Calculated properties

Task: estimate the DFT (PBEsol) result for high-pressure δ-O5V2.
Answer: mean bond length between the V site and its 6 nearest neighbours 1.901 Å